First-principles data

CoRuF₆ (R3̄, No. 148) / r2SCAN+U / shear modulus 23.7 GPa / modulus of elasticity 58.1 GPa / Poisson ratio 0.23 / ρ 4.56 g/cm^3 / modulus of hydrostatic compression 32.4 GPa / universal anisotropy 3.0
CoPtGe₂ (P2₁/m, No. 11) / r²SCAN / shear modulus 85.2 GPa / modulus of elasticity 219 GPa / Poisson ratio 0.28 / ρ 11.4 g/cm^3 / modulus of hydrostatic compression 167 GPa / universal anisotropy 0.40